Relaxed structures from a DFT study of B on C's site next to a vacancy of Si in SiC (P63mc)

They can include metastable forms and reference structures, such as a clean host or a free molecule. Learned potentials proposed many of the starting structures, and made any amorphous part.

A periodic cell (BC79Si79, charge -3), relaxed in HSE06:
159
Lattice="-6.1558 10.6622 0 7.6948 -2.6655 -10.0772 -12.3116 -5.3311 0" pbc="T T T"
Si -0.003 -5.326 -10.071
Si -7.695 -2.668 -10.071
Si -4.616 -2.691 -10.067
Si -1.538 -2.68 -10.068
Si 4.622 -2.653 -10.074
Si -9.236 0.027 -10.066
Si -6.154 -0.002 -10.075
Si 3.083 0.013 -10.073
Si -7.698 2.678 -10.069
Si 1.544 2.682 -10.073
Si 0.008 5.358 -10.069
Si -6.164 -5.331 -10.034
Si -3.068 -5.335 -10.031
C -6.274 -5.312 -8.249
C -2.958 -5.316 -8.245
C -7.695 -2.653 -8.186
C -4.617 -2.692 -8.19
C -1.541 -2.66 -8.183
C 1.52 -2.663 -8.191
C 4.563 -2.66 -8.19
C -9.226 0.024 -8.179
C -6.147 -0.006 -8.187
C -3.082 -0.007 -8.189
C -0.013 0.01 -8.188
C 3.04 0.002 -8.188
B -10.77 2.695 -8.18
C -7.636 2.666 -8.185
C -4.594 2.663 -8.19
C -1.534 2.67 -8.19
C 1.541 2.686 -8.185
C -6.117 5.326 -8.185
C -3.068 5.333 -8.189
C -0.001 5.353 -8.181
Si -6.148 -3.641 -7.583
Si -3.088 -3.645 -7.582
Si -0.012 -3.562 -7.566
Si -7.694 -0.891 -7.561
Si -4.618 -0.923 -7.566
Si -1.544 -0.899 -7.564
Si 1.526 -0.883 -7.565
Si 4.639 -0.867 -7.582
Si -6.133 1.776 -7.561
Si -3.069 1.771 -7.564
Si 0.006 1.786 -7.564
Si 3.084 1.778 -7.568
Si -4.603 4.444 -7.562
Si -7.714 4.459 -7.578
Si -1.53 4.453 -7.56
Si 1.544 4.475 -7.555
Si -3.096 7.118 -7.563
Si -9.177 1.825 -7.506
Si -0.054 7.158 -7.506
C -7.7 -6.227 -5.671
C -9.233 -3.555 -5.67
C -6.152 -3.578 -5.674
C -3.078 -3.576 -5.671
C -10.77 -0.879 -5.66
C -7.69 -0.899 -5.662
C -4.617 -0.903 -5.669
C -1.54 -0.894 -5.667
C 1.534 -0.888 -5.667
C -6.145 1.769 -5.663
C -3.074 1.771 -5.668
C 0.003 1.78 -5.67
C -7.683 4.434 -5.665
C -4.611 4.44 -5.663
C -1.539 4.442 -5.665
C -6.157 7.105 -5.664
C -3.087 7.109 -5.664
C -12.337 1.765 -5.618
C -9.205 1.764 -5.619
C -10.769 4.396 -5.543
Si -6.107 -5.383 -5.079
Si -7.675 -2.687 -5.054
Si -4.616 -2.698 -5.062
Si -1.555 -2.684 -5.052
Si -3.083 -0.011 -5.051
Si 3.092 -0.007 -5.053
Si -9.277 5.28 -5.077
Si -10.766 -2.659 -5.047
Si -12.314 0.005 -5.027
Si -9.222 0.002 -5.031
Si -6.152 -0.009 -5.046
Si -0.002 -0.001 -5.046
Si -13.855 2.674 -5.033
Si -10.77 2.69 -5.044
Si -7.687 2.67 -5.033
Si -4.614 2.662 -5.044
Si -1.537 2.668 -5.046
Si -6.165 5.324 -5.046
Si -3.078 5.336 -5.043
Si -4.623 7.997 -5.043
C -9.23 -5.33 -3.163
C -10.769 -2.658 -3.166
C -7.689 -2.672 -3.162
C -4.615 -2.671 -3.159
C -6.155 -0.003 -3.153
C -3.085 -0.002 -3.165
C -0.001 0.01 -3.162
C -4.618 2.666 -3.158
C -1.542 2.673 -3.166
C -3.077 5.34 -3.157
C -7.693 8 -3.156
C -4.618 8.005 -3.152
C -12.312 -0.009 -3.14
C -9.23 -0.005 -3.147
C -10.771 2.633 -3.121
C -13.856 2.668 -3.14
C -7.686 2.668 -3.14
C -12.322 5.332 -3.144
C -9.215 5.335 -3.141
C -6.15 5.337 -3.148
Si -10.76 -4.432 -2.535
Si -7.687 -4.447 -2.52
Si -12.31 -1.783 -2.506
Si -9.222 -1.778 -2.522
Si -6.153 -1.785 -2.526
Si -3.08 -1.78 -2.526
Si -13.847 0.89 -2.514
Si -10.77 0.879 -2.503
Si -7.696 0.889 -2.518
Si -4.618 0.89 -2.522
Si -1.551 0.899 -2.535
Si -15.388 3.562 -2.516
Si -12.301 3.554 -2.524
Si -9.241 3.555 -2.524
Si -6.155 3.561 -2.515
Si -3.082 3.563 -2.524
Si -10.77 6.206 -2.533
Si -7.697 6.222 -2.517
Si -4.615 6.229 -2.516
Si -6.158 8.895 -2.522
C -10.748 -4.424 -0.669
C -9.218 -1.772 -0.653
C -1.564 0.909 -0.671
C -3.091 3.569 -0.656
C -12.311 -1.788 -0.627
C -6.15 -1.775 -0.629
C -13.848 0.887 -0.622
C -10.772 0.876 -0.611
C -7.695 0.894 -0.623
C -4.621 0.895 -0.628
C -15.386 3.562 -0.622
C -12.31 3.553 -0.621
C -9.234 3.557 -0.62
C -6.158 3.566 -0.622
C -13.848 6.223 -0.622
C -10.769 6.223 -0.627
C -7.688 6.238 -0.616
C -4.615 6.239 -0.621
C -9.233 8.893 -0.629
C -6.155 8.908 -0.63
Si -12.311 -5.256 -0.042
Si -6.157 0.003 -0.001
Si -10.773 2.656 -0.002
Si -7.696 2.671 0
Si -12.309 5.333 -0.004
Si -9.229 5.338 -0.005
Si -10.768 8 -0.002

A periodic cell (BC79Si79, charge -2, net moment 1 μB), relaxed in HSE06:
159
Lattice="-6.1558 10.6622 0 7.6948 -2.6655 -10.0772 -12.3116 -5.3311 0" pbc="T T T"
Si -3.068 0.011 -10.066
Si 0.007 -0.01 -10.074
Si 1.527 2.664 -10.076
Si -0.024 5.319 -10.074
Si -1.555 2.604 -10.014
Si -3.139 5.363 -10.024
C -6.154 -5.329 -8.197
C -3.071 -5.332 -8.195
C -7.693 -2.66 -8.193
C -4.612 -2.661 -8.193
C -1.533 -2.664 -8.186
C 1.54 -2.66 -8.185
C 4.617 -2.664 -8.19
C -9.232 0.002 -8.194
C -6.149 0.009 -8.194
C -3.067 0.002 -8.18
C 0.006 -0.001 -8.181
C 3.078 0.003 -8.192
C -10.77 2.662 -8.192
C -7.677 2.667 -8.202
C 1.543 2.665 -8.184
C -6.145 5.328 -8.194
C -0.003 5.328 -8.184
C -1.512 2.648 -8.135
C -4.57 2.672 -8.073
C -3.078 5.359 -8.142
Si -4.609 -6.221 -7.571
Si -3.073 -3.555 -7.565
Si 0.004 -3.568 -7.563
Si -6.151 -3.548 -7.569
Si -7.684 -0.875 -7.566
Si -4.611 -0.875 -7.566
Si -1.539 -0.887 -7.553
Si 1.538 -0.89 -7.555
Si 4.617 -0.888 -7.57
Si -9.212 1.785 -7.572
Si -6.094 1.811 -7.593
Si 3.083 1.781 -7.559
Si -7.676 4.437 -7.573
Si -4.607 4.404 -7.567
Si -1.547 4.438 -7.55
Si 1.541 4.445 -7.558
Si 0.001 7.107 -7.561
Si -3.095 1.795 -7.547
Si 0.01 1.773 -7.533
Si -3.08 7.114 -7.54
C -7.702 -6.222 -5.686
C -9.229 -3.553 -5.666
C -6.155 -3.552 -5.681
C -3.079 -3.555 -5.67
C -10.771 -0.888 -5.661
C -7.694 -0.885 -5.673
C -4.615 -0.882 -5.67
C -1.536 -0.893 -5.655
C 1.537 -0.89 -5.664
C -12.313 1.777 -5.666
C -9.23 1.777 -5.674
C -6.163 1.773 -5.664
C -10.773 4.441 -5.681
C -7.691 4.441 -5.672
C -1.539 4.442 -5.65
C -6.158 7.108 -5.661
C -3.081 7.118 -5.651
C -3.053 1.762 -5.631
C 0.015 1.772 -5.642
C -4.617 4.463 -5.643
Si -6.165 -5.335 -5.068
Si -4.62 -2.659 -5.051
Si -4.612 2.666 -5.068
Si -9.231 5.325 -5.051
Si -10.763 -2.667 -5.03
Si -7.688 -2.659 -5.045
Si -1.542 -2.67 -5.037
Si -9.229 0.004 -5.042
Si -6.156 0.01 -5.044
Si -3.075 0 -5.03
Si 0.001 -0.004 -5.029
Si 3.077 -0.003 -5.043
Si -10.766 2.666 -5.05
Si -7.687 2.662 -5.046
Si -1.534 2.659 -5.028
Si -6.154 5.33 -5.036
Si -3.085 5.334 -5.034
Si -0.002 5.331 -5.036
Si -4.622 7.997 -5.034
Si -1.543 8 -5.043
C -9.242 -5.339 -3.171
C -7.688 -2.657 -3.172
C -4.629 -2.664 -3.175
C -9.233 0.002 -3.152
C -6.156 0.002 -3.152
C -13.859 2.664 -3.165
C -10.768 2.667 -3.168
C -7.697 2.668 -3.152
C -4.617 2.666 -3.156
C -12.349 5.316 -3.208
C -9.243 5.324 -3.171
C -10.766 -2.666 -3.144
C -12.31 0.003 -3.147
C -3.083 -0.01 -3.139
C -0.004 -0.004 -3.143
C -1.534 2.666 -3.138
C -6.169 5.332 -3.142
C -3.079 5.334 -3.142
C -7.706 7.99 -3.145
C -4.626 7.995 -3.146
Si -10.83 6.196 -2.565
Si -10.765 -4.449 -2.51
Si -7.705 -4.437 -2.502
Si -12.306 -1.776 -2.513
Si -9.221 -1.78 -2.51
Si -6.158 -1.778 -2.517
Si -3.099 -1.791 -2.513
Si -13.852 0.895 -2.516
Si -10.77 0.897 -2.517
Si -7.694 0.891 -2.52
Si -4.621 0.891 -2.522
Si -1.544 0.884 -2.515
Si -15.39 3.558 -2.524
Si -12.317 3.562 -2.539
Si -9.237 3.557 -2.515
Si -6.157 3.552 -2.522
Si -3.081 3.554 -2.521
Si -7.72 6.21 -2.512
Si -4.626 6.218 -2.517
Si -6.167 8.879 -2.514
C -12.3 3.386 -0.706
C -13.937 6.288 -0.707
C -10.787 -4.453 -0.621
C -12.31 -1.776 -0.622
C -9.235 -1.759 -0.62
C -6.18 -1.734 -0.624
C -13.859 0.887 -0.623
C -10.767 0.888 -0.622
C -7.695 0.893 -0.623
C -4.622 0.894 -0.623
C -1.548 0.886 -0.622
C -9.21 3.518 -0.618
C -15.396 3.556 -0.632
C -6.154 3.554 -0.624
C -3.08 3.554 -0.625
B -10.811 6.21 -0.607
C -7.718 6.207 -0.615
C -4.626 6.219 -0.623
C -9.253 8.88 -0.617
C -6.173 8.876 -0.621
Si -10.761 -2.67 -0.009
Si -7.685 -2.703 -0.021
Si -12.31 0.007 -0.005
Si -9.233 0 0
Si -6.166 0.009 0
Si -3.088 -0.004 -0.002
Si -0.004 -0.003 -0.004
Si -13.851 2.687 -0.001
Si -4.617 2.668 -0.003
Si -1.538 2.666 -0.007
Si -3.082 5.333 -0.004
Si -15.333 5.353 -0.025
Si -4.618 8.003 -0.006
